Formula & System & Method & Remark & Ru 3d5/2 binding energy (referenced to the Fermi level, calibrated to one measured line) [eV] & EB(Ru 3d5/2) − EB(substrate Ru 3d5/2) [eV] \\
\hline
bare Ru(0001) & surface Ru atom (bonded to 9 Ru, and to F of the adsorbate; level with the adsorbate-free surface's top heavy atom; one of 4 alike) beside intact adsorbed MoF6, coverage 0.99 per nm² & PBEsol ΔSCF on r2SCAN+rVV10 geometries & its lab check passed, but had no case like this; at best metastable, as a reacted form is lower & 279.81 & -0.18 \\